Simulation summary

formula & system & method & Ti-N Wiberg bond order (bond to the leaving group) & intrinsic atomic orbital charge on the central Ti [e] & intrinsic atomic orbital charge on the leaving N [e] \\
\hline
TS1 for aqueous H3PO4 cleavage of the Ti-N bond in TiF3-NH2, a cluster for the oxidised Ti nitride surface & 3 further explicit waters, etchant at 1 mol/L, a path on which the metal first binds the new group; at this point: Ti-O forms & ωB97M-V/SMD//B3LYP-D4 & 0.43 & 1.64 & -0.78 \\
the second intermediate in the aqueous cleavage of the Ti-N bond of Ti(OH)3-NHTi(OH)3 (a cluster model of the oxidised surface of a nitride of Ti) by H2PO4⁻ & 3 further explicit waters, etchant at 1 mol/L, a path on which the metal first binds the new group; at this point: with the bond whole and a new group other than water on the metal & ωB97M-V/SMD//B3LYP-D4 & 0.57 & 1.46 & -0.90 \\